Computed values

binary-encounter-Bethe (BEB) theory on G0W0 levels//ωB97X-D3(BJ) run on gaseous SnH2(tBu), name: (tert-butyl)dihydridotin (remark: not checked against measurements) finished: total electron ionization cross section at 8 eV = 0.0287 Å², total electron ionization cross section at 10 eV = 0.477 Å², total electron ionization cross section at 12 eV = 1.27 Å², total electron ionization cross section at 15 eV = 3.33 Å², total electron ionization cross section at 20 eV = 7.52 Å², total electron ionization cross section at 30 eV = 13.0 Å²
vdW-DF2 run on CF4 adsorbed on the clean Pt(111) surface, molecularly adsorbed at 0.94 per nm² (remark: the same calculation in r2SCAN+rVV10 missed its lab check) finished: adsorption energy (negative if bound) = -0.19 eV
DD-r2SCAN run on 2H-aluminum nitride, P replacing Al (P_Al), spin-polarized, total moment 1 μB at charge state -1 and 0 μB at charge state -2 (remark: one charge is never the lowest (negative U); such values missed their lab check) finished: classical (Franck-Condon) emission energy for radiative electron capture at charge -1 = 0.56 eV, vertical photoionisation energy for electron release from charge state -2 = 2.52 eV, vertical emission energy for recombination of a valence band hole with the defect in charge state -2 = 4.13 eV, E_abs for hole photoemission to the valence band from q = -1 (vertical) = 6.09 eV
RPBE//r2SCAN+rVV10 run on amorphous Si2N2O with 1.7 × 10¹⁴ NH2/cm², 3.4 × 10¹⁴ OH/cm² and 3.4 × 10¹⁴ NH/cm², etch step (*N)(*O)2SiF + H2O(g) → (*N)(*O)SiF(OH) + *OH (H2O breaking the Si-O back bond), initial Si coordination: F 1.59, O 1.62, O 1.62, N 1.70 Å, 1.62 Å bond broken, cell area 1.18 nm² (remark: not checked against measurements; one patch of a glass that a learned potential made; one site of one small amorphous model; the surface is metastable, as it has a lower form) finished: ΔE_ads prior to reaction (< 0 when bound) = -0.44 eV
HSE06 run on zinc-blende gallium arsenide, H at an interstitial site neighboring N replacing As (H_i–N_As), charge 0, spin 1/2, about C3v symmetry, nucleus: N with 1 H at 1.04 Å and 3 Ga at 2.05 Å, part of the defect, 3.23 Å from the atom with the most spin finished: smallest-magnitude principal value of the ¹⁴N hyperfine tensor = 45.2 MHz, ¹⁴N A-tensor eigenvalue of intermediate magnitude = 45.2 MHz, principal ¹⁴N hyperfine coupling constant of largest magnitude = 56.1 MHz, part of the ¹⁴N hyperfine constant a_iso due to core-electron spin polarization = -2.75 MHz
harmonic transition-state theory on rev-vdW-DF2 run on dissociation of adsorbed N2H4 into adsorbed NH2NH and H on Ir(211) with 1.6 preadsorbed Cp ligands per nm², A = 1.82 nm² (remark: this method missed its lab check on clean surfaces' barriers) finished: log₁₀ of the forward rate constant kf (s⁻¹) at 200 °C = 8.6, log₁₀ of the forward rate constant kf (s⁻¹) at 300 °C = 9.4, log₁₀ of the forward rate constant kf (s⁻¹) at 400 °C = 9.9, lg(k_rev/s⁻¹) at 300 °C, site-normalised, unit coverages = 1.8
r²SCAN run on amorphous oxide with a metal composition of In:Ga:Zn = 1:2:1, Zn atom (bonded to 4 O; 3.71 Å from the defect) at an O vacancy (charge +2; the missing O was bonded to 2 Ga and 2 Zn; nearest metals Ga at 2.1 Å, Zn at 2.2 Å, Zn at 2.5 Å, Ga at 2.6 Å and Ga at 3.4 Å) (remark: not checked against measurements; a learned potential made the glass; without the cell's charged background, about 0.2 eV higher per unit of positive charge; with the core hole its sign may differ) finished: initial-state chemical shift of the Zn 1s binding energy from its mean in the defect-free film = 0.36 eV, initial-state Zn 1s core-level binding energy shift relative to the same atom in the defect-free structure = -0.06 eV
r2SCAN-D4//ωB97X-D3(BJ) (ωB97X-V for some structures) run on gas-phase protolysis Ru(Me-amd)2(CO)2 + HN(CH3)2 → Ru(N(CH3)2)(Me-amd)(CO)2 + HMe-amd, HMe-amd: N,N'-dimethylacetamidine, Me-amd: N,N'-dimethylacetamidinate (remark: the same calculation in ωB97M-V missed its lab check on transition metals' reaction enthalpies) finished: H(products) − H(reactants) at 298 K = 95.4 kJ/mol
optB86b-vdW on r2SCAN geometries run on tantalum nitride (P-62m, hexagonal), interstitial Cr diffusion (remark: not checked against measurements; may not be converged with the cell's size; a lower path may be missing) finished: solution energy at the highest saddle point, relative to bulk Cr = 8.53 eV
rev-vdW-DF2 run on Hf(HCl)Cp(NH) adsorbed on Hf/N-terminated HfN(100) (remark: some starts fell apart, so it may be short-lived) finished: net charge of the adsorbed species by Bader analysis = -0.57 e, change in work function due to adsorption of one adsorbate per 1.03 nm² = 0.10 eV, largest harmonic frequency of the adsorbed species = 3383 cm^-1
PBEsol on r2SCAN geometries run on amorphous ZrB2 with one added In atom, initially placed in the largest voids and relaxed, averaged over sites (remark: the same calculation in r2SCAN missed its lab check; a learned potential made the glass; some hops end in hardly any well; single hops understate the barrier to diffusion) finished: migration barrier of the lowest-energy single hop, relative to its starting site = 3.10 eV, saddle-point energy of the lowest-barrier hop relative to bulk In = 4.89 eV
harmonic transition-state theory on optB88-vdW//rev-vdW-DF2 run on reaction Zr(MeCp)2* → Zr(cyclo[C(CH2)CHCHCHCH])(MeCp)* + H* on Si-terminated ZrSi2(021) (axes c < a < b) (remark: the same calculation in rev-vdW-DF2 missed its lab check on barriers) finished: log₁₀ of the forward rate constant kf (s⁻¹) at 200 °C = -0.3, log₁₀ of the forward rate constant kf (s⁻¹) at 300 °C = 1.8, log₁₀ of the forward rate constant kf (s⁻¹) at 400 °C = 3.3, lg(k_rev/s⁻¹) at 300 °C, site-normalised, unit coverages = -0.3
transition-state theory with Eckart tunneling on PW6B95-D3(BJ)//ωB97X-D3(BJ) run on the gas-phase ligand exchange Rh(hfac)(CO)2 + BH3 → RhH(CO)2 + BH2OC(CF3)(CHC(CF3)(O)), hfac: hexafluoroacetylacetonate (remark: not checked against measurements; one step's saddle wasn't found in DFT; overstated, as the saddle lies below the reactants) finished: log10(k∞/cm³ molecule⁻¹ s⁻¹) at 100 °C = -9.7, log10(k∞/cm³ molecule⁻¹ s⁻¹) at 200 °C = -10.4, log10(k∞/cm³ molecule⁻¹ s⁻¹) at 300 °C = -10.9, log10(k∞/cm³ molecule⁻¹ s⁻¹) at 400 °C = -11.2
LAK on r2SCAN geometries run on In2O3 (amorphous), O atom (bonded to 3 In; 3.65 Å from the defect) at interstitial H (charge -1; as a hydroxyl; nearest metals In at 2.3 Å, In at 2.7 Å, In at 2.7 Å, In at 2.8 Å and In at 3.1 Å) (remark: such values missed their lab check; a learned potential made the glass; it may ionize in a larger cell; metals trap two of the electrons, and in HSE06 such forms are almost never as stable as charge +1; includes a lasting rearrangement of the glass) finished: ¹⁷O NMR quadrupolar coupling parameter C_Q = 4.09 MHz
CCSD(T)//ωB97X-D3(BJ) run on the gas-phase dissociative ionization e⁻ + SbCl3(SMe2) → SbCl2(SMe2) + Cl⁺ + 2 e⁻ (remark: not checked against measurements) finished: thermochemical threshold Eth(0 K) = 16.32 eV
r2SCAN+rVV10 run on α-cristobalite SiO2(101) with a single-silanol density of 4.9 nm⁻², reaction Mg-O-H* + Ti(OMe)4 → Mg-O-Ti(OMe)3* + MeOH (next cycle's ligand exchange; following O-H* + MgCp2 → O-Mg(C5H5)* + CpH and then O-Mg(C5H5)* + H2O → O-Mg(OH)* + CpH; the grafted Mg is bonded to two O and one OH of the surface), simulation cell of area 1.63 nm² (remark: this method missed its lab check on barriers; the starting surface has a lower form) finished: transition-state energy above the adsorbed reactants = 0.81 eV, TS energy relative to isolated reactants = -1.33 eV, back-reaction barrier from the surface-bound products = 0.44 eV, maximum rise in energy from any state to a later one on the full reaction and desorption profile = 1.29 eV